Calculated properties

formula, case, theory, remark, initial-state O 1s binding energy relative to the average for oxygen in the defect-free film [eV], "O 1s BE shift (initial state only, same atom, defective minus pristine) [eV]"
amorphous InGaZnO4 of low density (4.75 g/cm³), "O atom (neighbours Ga at 1.83 Å (which has 4 O), In at 2.08 Å (5 O), Zn at 2.29 Å (5 O); 3.76 Å from the defect) at an O vacancy holding one H (charge -1; as H on metal; the missing O was bonded to 3 In; nearest metals In at 2.0 Å, In at 2.6 Å, In at 2.9 Å, Zn at 3.1 Å and In at 3.6 Å)", r²SCAN, "not checked against measurements; a learned potential made the glass; metals trap two of the electrons, and in HSE06 such forms are almost never as stable as charge +1; without the cell's charged background, about 0.2 eV higher per unit of positive charge; with the core hole its sign may differ", -0.65, -0.72